DFT results

Q: What does GGA-PBEsol give for Lu$_{\mathrm{Y}}$ in trigonal Y$_{3}$Pt$_{2}$Au$_{3}$ intermetallic (P31m, No. 157) (on 1 of 9 sublattice sites)?
A: The substitution energy E$_{sub}$ is 0.0 eV.

Q: What does MACE-MPA-0+D3(BJ) (machine-learned potential) give for Hg substituting for Zn in ZnSnAsSb (Cc) (1 in 8)?
A: The substitution energy E$_{sub}$ is 0.7 eV.

Q: What does GGA-PBEsol give for As$_{\mathrm{Sb}}$ in tetragonal CsNaSb (cesium sodium antimonide) (I4/mmm, No. 139) (on 1 of 10 sublattice sites)?
A: The substitution energy E$_{sub}$ is 0.2 eV.

Task: estimate the HSE result for As$_{\mathrm{S}}$ (next to 1 Hg and 3 Zn) in trigonal Cd$_{2}$HgZn$_{3}$S$_{6}$ (cadmium mercury zinc sulfide) (P3m1, No. 156) (on 1 of 18 sublattice sites) (remark: doubtful: it includes the strain energy of another functional's geometry).
Answer: substitution energy E$_{sub}$ 2.4 eV